First-principles data

Formula  Symmetry  Method  Result
TcB3O8  P21, #4  r²SCAN+rVV10  bulk modulus B 35 GPa
ThNiGe  P63/mmc  DFT (r2SCAN)  formation enthalpy -0.80 eV/atom